Computed values

* MoCoB in #62: PBEsol D_calc 9.21 g cm⁻³, energy above the convex hull of competing phases -41 meV atom⁻¹, electronic DOS g(EF) 0.30 per eV per atom
* Cr2GaC in #194: r2SCAN largest local moment 1.84 μ_B, saturation magnetisation μ_0M_s 0.00 T, unsigned degree of spin polarisation at EF 0.00 %, energy gain of the FM state over the most stable alternative spin configuration -102 meV per magnetic atom
* Ti4VGe3 in #140: r2SCAN magnetic moment 0.00 μ_B/atom
* Ra4Ta4O11 in #123, (001) facet: r2SCAN work function 1.61 eV